Computed values

PBEsol gives CO2 (space group P42/mnm) (remark: doubtful: it includes the strain energy of another functional's geometry) a formation enthalpy of -1.3 eV atom⁻¹. PBEsol predicts that MoAu5 (space group P2/m) (-1.6% biaxial strain in the (001) plane) has a total magnetic moment per atom of 0.0 μ_B/atom. r2SCAN gives CrFe2Ru (space group P4mm) (remark: not the ground state; doubtful: it includes the strain energy of another functional's geometry) a formation enthalpy of 0.2 eV atom⁻¹. MACE-MPA-0+D3(BJ) (machine-learned potential) predicts that SrBi2O4 (space group C2/m) has a volume per atom of 18 A^3/atom. PET-MAD-S 1.6 (machine-learned potential) gives NbV2Sn (space group Ama2) (remark: without LO-TO splitting) an ω_max(Γ) of 249 1/cm. r2SCAN+rVV10 predicts that SnO (space group Pca21) has a maximum first-shell O–neighbour separation r_max of 2.123 Å. r2SCAN predicts that Ag4Mg5Al (space group P4/mmm) has a formation enthalpy of -0.2 eV atom⁻¹. PET-OMat-S (machine-learned potential) predicts that Ir4Ru5 (space group I4/mmm) has a lowest optical-branch frequency at the BZ center (negative for an imaginary mode) of 70.38 1/cm. PBEsol predicts that Hg3Be5S7Se (space group P3m1) (+0.8% biaxial strain in the (10-10) plane) has a calculated lowest direct bandgap of 0.260 eV. optB86b-vdW predicts that BiSbTe3 (space group R3m) has a calculated lowest direct bandgap of 0.233 eV. HSE06 gives GdBi2O4Cl (space group P4/mmm) (-1% biaxial strain in the (001) plane) a total magnetic moment per atom of 0.9 μ_B/atom. WC predicts that Ba2SnOS3 (space group Immm) has a formation enthalpy of -1.7 eV atom⁻¹. PBEsol+DMFT gives ZrTaCrC (space group P-6m2) a maximum long-time d-shell magnetic moment in the paramagnetic phase of 0.658 Bohr magnetons, a maximum equal-time d-shell moment of 2.067 Bohr magnetons and a QP mass enhancement of 1.278. r2SCAN gives Ca2W2N5 (space group C2/m) an a-axis length of 12.36 Å, a b lattice parameter of 3.700 Å, a length of lattice vector c of 5.855 Å, a mass density of 6.524 g/cm^3, an average nearest-neighbour interatomic distance of 1.974 Å and an angle β between the conventional lattice vectors a and c of 99.97 degrees. PBEsol+SOC predicts that FeMnO3 (space group P21/m) has a total magnetic moment per atom of 1.4 μ_B/atom. r2SCAN+D3(BJ) gives AlBr2I (space group C2/m) a formation enthalpy of -1.3 eV atom⁻¹.